Relaxed structures from a DFT study of the aqueous cleavage of the Zr-O bond of Zr(OH)2F-OZr(OH)3 (a cluster model of ZrO2) by HF2⁻; 3 further explicit waters

They can include metastable forms and fragments. Learned potentials proposed many of the starting structures.

An intermediate (3 F, 12 H, 9 O and 2 Zr atoms, charge -1, singlet), relaxed in B3LYP-D4 in a continuum of water:
26
pbc="F F F"
O 2.661 -2.251 1.138
Zr 1.81 -0.438 0.774
O 2.959 0.183 -0.803
O 2.735 0.511 2.305
O 0.377 0.94 0.378
Zr -1.486 1.134 -0.132
O -3.798 1.22 -0.77
O -2.109 -0.048 1.473
F -1.096 2.144 -1.885
F -1.644 -0.534 -1.349
F -2.004 2.874 0.743
O 1.481 1.46 -2.799
O 0.63 -1.75 -0.822
O 0.113 -1.244 2.144
H 2.385 -3.173 1.067
H 3.657 -0.364 -1.191
H 2.603 1.445 2.517
H -4.082 0.764 -1.579
H -2.957 -0.506 1.543
H 1.968 1.009 -2.069
H -4.251 2.079 -0.777
H 0.603 1.683 -2.434
H -0.254 -1.391 -1.084
H 0.486 -2.676 -0.575
H 0.017 -2.203 2.248
H -0.805 -0.869 1.94

An intermediate (3 F, 12 H, 9 O and 2 Zr atoms, charge -1, singlet), relaxed in B3LYP-D4 in a continuum of water:
26
pbc="F F F"
O -1.835 -2.548 -1.402
Zr -0.193 -1.414 -1.057
O -0.254 -0.16 -2.703
O -0.829 2.194 -1.744
O -0.956 0.021 0.107
Zr -0.924 1.95 0.564
O 0.433 -0.675 3.078
O 1.844 -0.351 -0.46
F -2.934 2.148 0.42
F 1.159 1.99 0.422
F -0.793 4 0.486
O -0.843 1.671 2.592
O 1.151 -2.801 -1.736
O 0.178 -2.364 1.024
H -2.737 -2.275 -1.185
H 0.284 -0.278 -3.498
H -0.566 1.337 -2.215
H 2.077 -2.987 -1.534
H 1.694 0.578 -0.14
H 1.369 -0.451 3.191
H -0.023 0.198 2.922
H -0.681 2.369 3.242
H 2.524 -0.303 -1.149
H -0.305 2.911 -2.131
H 0.28 -1.732 1.796
H 0.879 -3.028 1.109

An intermediate (3 F, 12 H, 9 O and 2 Zr atoms, charge -1, singlet), relaxed in B3LYP-D4 in a continuum of water:
26
pbc="F F F"
O 0.65 2.581 2.048
Zr 1.45 1.288 0.721
O 2.402 -0.248 -0.736
O 2.962 2.487 0.137
O -0.128 0.992 -0.408
Zr -2.04 0.615 -0.804
O -2.263 1.712 -2.477
O -1.92 -0.798 1.038
F -2.867 1.919 0.47
F 0.923 -2.228 -1.251
F -3.79 -0.4 -1.069
O 0.254 -2.235 1.311
O -1.238 -1.184 -1.932
O 1.868 -0.179 2.1
H -0.235 2.554 2.436
H 3.298 -0.563 -0.543
H 3.25 2.609 -0.779
H -1.583 2.251 -2.903
H -2.687 -1.364 1.211
H -1.099 -1.377 1.162
H 0.874 -1.548 1.667
H 0.526 -2.332 0.363
H -1.857 -1.892 -2.164
H -0.355 -1.626 -1.671
H 1.847 -1.063 -0.967
H 1.759 0.029 3.039

An intermediate (3 F, 12 H, 9 O and 2 Zr atoms, charge -1, singlet), relaxed in B3LYP-D4 in a continuum of water:
26
pbc="F F F"
O 2.002 -2.34 0.805
Zr 1.22 -0.162 0.387
O -3.566 2.6 -0.196
O 3.01 0.507 1.013
O 0.32 1.449 -0.203
Zr -1.561 2.236 -0.425
O -2.066 0.368 -1.301
O -1.815 1.326 1.687
F -1.312 3.138 -2.2
F 3.269 -2.832 -1.294
F -1.075 3.968 0.528
O 2.2 -0.635 -1.62
O -0.432 -1.4 -0.579
O 0.174 -0.313 2.142
H 2.54 -2.672 0.004
H -4.286 2.035 0.111
H 2.683 -1.549 -1.603
H 3.817 0.015 1.214
H -2.685 0.986 1.945
H 1.321 -3.008 0.979
H -2.988 0.116 -1.446
H 1.603 -0.645 -2.384
H -0.191 -1.994 -1.305
H -1.161 -0.748 -0.933
H 0.105 -1.089 2.716
H -1.128 0.642 1.961

The products' complex (3 F, 12 H, 9 O and 2 Zr atoms, charge -1, singlet), relaxed in B3LYP-D4 in a continuum of water:
26
pbc="F F F"
O 1.476 0.969 0.509
Zr -0.471 1.957 1.042
O 0.503 3.633 0.508
O -0.969 -0.175 1.545
O -0.972 1.189 -1.007
Zr 0.601 -2.5 -1.328
O 0.243 -0.636 -2.249
O 1.812 -1.493 0.074
F 1.162 -4.226 -0.403
F 2.069 -2.769 -2.715
F -0.682 -3.56 -2.502
O -1.049 -2.107 -0.075
O -2.341 2.692 0.966
O -0.195 2.111 3.028
H 2.108 1.447 -0.047
H -0.688 -0.532 2.401
H -1.015 -0.97 0.876
H 1.617 -0.047 0.341
H 2.214 -1.944 0.828
H -0.463 0.444 -1.526
H -1.902 1.144 -1.273
H -1.954 -2.333 -0.331
H -2.933 2.755 0.204
H 1.45 3.747 0.344
H 0.829 -0.285 -2.933
H -0.448 1.489 3.723
